Simulation summary

unsupported (001) nanosheet comprising 8 cationic layers of orthorhombic Pca21-HfO2, polar axis ∥ c, adsorbate-free, P+ and P− faces refer to the as-cut slab by one-shot HSE06 on r2SCAN+rVV10 orbitals and geometries (remark: not checked against measurements; the film left that phase as it relaxed, and what it became depends on the search) → excess energy per surface area (mean of both faces, relative to the crystal) 1.310 J/m², energy relative to the bulk monoclinic (P21/c) phase 339.7 meV per cation
TiN/a-Al2O3/TiN metal–insulator–metal (MIM) stack with (001) electrode faces, heterointerface 1 by HSE06 (remark: one small model of the interface; this method failed its lab check on electron barriers) → hole barrier from the Fermi level to the oxide's VBM 4.95 eV
gallium(III) arsenide, N–vacancy defect pair (N(As)–V(Ga)), charge -1, spin 1, about Cs symmetry, nucleus: N with 3 Ga at 1.92 Å, part of the defect, 4.34 Å from the atom with the most spin by HSE06 → isotropic ¹⁴N hyperfine coupling a 0.04 MHz, axial ¹⁴N hyperfine coupling b (A∥ = a + 2b) 0.20 MHz, quadrupole coupling eQVzz/h of ¹⁴N -3.54 MHz, field-gradient asymmetry η 0.03, net spin on the atom (in its Voronoi cell) 0.011 electrons, net p spin on the atom (in its PAW sphere) 0.007 electrons
SiFI* → SiI* + F* on Ni/Si-terminated NiSi(111) by r2SCAN+rVV10//rev-vdW-DF2 (remark: the same calculation in rev-vdW-DF2 missed its lab check; the surface itself rearranges; an adsorbate has partly split) → activation barrier from the adsorbed reactant 1.13 eV
transition state for SiCl3(CH2CH2CH3) + Si(OH)(OSiH3)3 → SiCl2(OH)(CH2CH2CH3) + SiCl(OSiH3)3 in the gas phase, singlet path; second reactant: a molecular model of a lone silanol; surface modeled: silica by ωB97X-D3(BJ) → Si-Cl distance (forming bond) 2.34 Å, Si-Cl Mayer bond order (forming bond) 0.65
the gas-phase dissociation dmp → CH2NMe2 + C2H4, parent molecule: 3-dimethylaminopropyl radical by PBE0-D3(BJ)//ωB97X-D3(BJ) (remark: not checked against measurements) → bond dissociation energy at 0 K 0.73 eV
V_O with 2 added F near the a-Al2O3/a-InGaZnO4 interface, in the amorphous InGaZnO4, 0.2 Å away from interface 1 by TASK (remark: one site in one model; the same calculation in HSE06 missed its lab check) → transition level above valence band of amorphous InGaZnO4 (+2/0) 0.10 eV
gaseous hexacarbonylchromium (Cr(CO)6), C atom (bonded to O and Cr; one of 6 alike), isolated molecular species by HSE06 ΔSCF on r2SCAN+rVV10 geometries → core-level C 1s binding energy (from the vacuum level, calibrated to one measured line) 293.93 eV, core-level C 1s binding-energy shift (relative to C bonded to 4 H in gaseous CH4) 3.09 eV
wurtzite GaN with Sc on 50% of the cation sites, (0001) film at +2% biaxial strain, one quasi-random Ga24Sc24N48 cell by PBEsol (remark: not checked against measurements) → lattice constant a 3.448 Å, lattice constant c 4.891 Å
wurtzite AlN [P63mc], Sr on Al's site, in its lowest form at each charge by DD-r2SCAN (remark: not checked against measurements) → relaxation volume (charge -1, Fermi level at the valence band top) 16.9 Å³, relaxation volume (charge -1, Fermi level at the conduction band bottom) 9.9 Å³, slope of the formation energy with tensile biaxial strain in the (001) plane (charge -1, Fermi level at the valence band top) -485 meV/%, slope of the formation energy with tensile strain under uniaxial stress along [100] (charge -1, Fermi level at the valence band top) -173 meV/%
gas-phase dissociation ZrCl3(dmp)⁺ → ZrCl2(dmp)⁺ + Cl, dmp: 3-dimethylaminopropyl by ωB97M-V//ωB97X-D3(BJ) (remark: not checked against measurements) → dissociation energy at 0 K 2.58 eV
amorphous mixed oxide of indium, gallium and zinc in the atomic proportions 4:2:3, O atom (bonded to 2 In and 2 Zn; 3.57 Å from the defect) at interstitial H (charge -1; as H on metal; nearest metals In at 1.9 Å, Ga at 2.0 Å, Ga at 2.1 Å, Ga at 2.8 Å and Zn at 3.4 Å) by r2SCAN (remark: not checked against measurements; a learned potential made the glass; usually not the lowest form at this charge; without the cell's charged background, about 0.2 eV higher per unit of positive charge; with the core hole its sign may differ) → initial-state O 1s binding-energy shift (relative to its element's mean in the defect-free film) -0.55 eV, initial-state O 1s binding-energy shift (relative to the same atom without the defect) -0.01 eV
the reaction CH3NC(CH3)NCH2* + O* → CH3NC(CH3)NCH* + OH* on Ni(111) by RPBE//rev-vdW-DF2 (remark: not checked against measurements) → reaction energy (each species adsorbed separately) 0.22 eV
Si(110) slab with every first-layer Si singly terminated by H, O atom (in ClMoO2; bonded to Mo; one of 2 alike) of the adsorbed product of the step Si-H* + MoO2Cl2 → Si-MoO2Cl* + HCl, coverage = 0.80/nm2 by PBEsol ΔSCF on r2SCAN+rVV10 geometries (remark: its lab check passed, but had no case like this; the product may have lower forms; less sure, as electrons probably drifted into a level that the hole pulls down) → core-level O 1s binding energy (from the vacuum level of the adsorbate-free surface, calibrated to one measured line) 535.45 eV
an isolated pair of neutral Re and Au atoms, lowest electronic state found, relative to the separate atoms by scalar-relativistic r2SCAN (remark: not checked against measurements; lacks spin-orbit coupling, which matters here) → interaction energy (1.1 Å apart) 197.1 eV, interaction energy (1.2 Å apart) 123.7 eV, interaction energy (1.3 Å apart) 78.20 eV, interaction energy (1.4 Å apart) 49.79 eV, interaction energy (1.5 Å apart) 31.69 eV, interaction energy (1.6 Å apart) 19.65 eV
clean W(110), ordered monolayer of the carboxylic acid C19H38O2 (R-COOH → RCOO* + ½ H2, R = octadecyl), 3.54 molecules/nm², 1 per cell by r2SCAN+rVV10 on rev-vdW-DF2 geometries (remark: not checked against measurements) → work function of the uncoated surface 5.02 eV
2H-WS2:N (P63/mmc, [N] = 5.7×10²⁰ cm⁻³, 1.56% of S sites), layered bulk, neutral dopants in a periodic supercell, undoped r2SCAN+rVV10 lattice parameters, without SOC by TASK on r2SCAN+rVV10 geometries (remark: not checked against measurements) → energy of the conduction valley at 0.25 of the way from K to H relative to the band edge (undoped host) 0.023 eV, change on doping in the energy of the conduction valley at 0.25 of the way from K to H relative to the band edge -0.065 eV
GdScO3 in its perovskite form, 0% biaxial strain in the (001) film plane, Pnma symmetry, axes of the pseudocubic cell with a ≤ b by PBEsol on r2SCAN+rVV10 geometries (remark: this method missed its lab check; functionals give different space groups) → optical permittivity along a 4.93, optical permittivity along b 4.67, optical permittivity along c 4.93
the reaction Rh(acac)(cod)* → Rh(cyclo[CH2CH2CHCHCH2CHCHCH])(acac)* + H* on Rh(111) precovered with 5.1 H per nm², 1.57 nm² cell, acac: acetylacetonate, cod: 1,5-cyclooctadiene by harmonic transition-state theory on optB88-vdW//rev-vdW-DF2 (remark: the same calculation in rev-vdW-DF2 missed its lab check on clean surfaces' barriers; any barrier to entering the layer is left out; may be too fast, as any rise to the separated fragments isn't counted) → log10 of the reaction probability per collision from the gas (300 °C, if the layer doesn't block it) 0.0
amorphous mixed oxide of indium, gallium and zinc in the atomic proportions 2:1:1, O atom (bonded to 1 In and 2 Ga; 3.84 Å from the defect) at interstitial H (charge +1; as a hydroxyl; nearest metals In at 2.4 Å, In at 2.5 Å, Ga at 2.6 Å, In at 2.8 Å and In at 3.0 Å) by r2SCAN (remark: such values missed their lab check; a learned potential made the glass) → quadrupole coupling C_Q of ¹⁷O 4.86 MHz, field-gradient asymmetry η 0.29
gaseous GaS⁺, triplet, cation of: gallium monosulfide by ωB97X-D3(BJ) → Ga-S distance 2.846 Å
scandium trialuminide [Pm-3m], O atoms randomly occupying interstitial sites, 5.8 defects per 100 lattice sites by PBEsol → shortest distance from O to the nearest O 2.73 Å, shortest distance from O to the nearest Sc 2.07 Å, shortest distance from O to the nearest Al 1.81 Å, shortest distance from Sc to the nearest Sc 3.89 Å, shortest distance from Sc to the nearest Al 2.75 Å, shortest distance from Al to the nearest Al 2.73 Å
gas-phase reaction Zn(OMe)2 + H2S → Zn(OMe)(SH) + MeOH by transition-state theory on r2SCAN-D4//PBE0-D3(BJ) (remark: not checked against measurements; the reactants first form a complex; the barrier from the reactants' complex may be much higher) → log10 of the rate per molecule in s⁻¹ under 100 Pa of the co-reactant (200 °C) 6.3, log10 of the rate per molecule in s⁻¹ under 100 Pa of the co-reactant (300 °C) 5.7, log10 of the rate per molecule in s⁻¹ under 100 Pa of the co-reactant (400 °C) 5.3
amorphous InGaZnO4 quenched at 270 K/ps, O atom (bonded to 3 Ga and 1 Zn at 1.89 to 2.12 Å), quenched sample no. 8, free of defects by LAK on r2SCAN geometries (remark: such values missed their lab check; a learned potential made the glass) → quadrupole coupling C_Q of ¹⁷O 3.02 MHz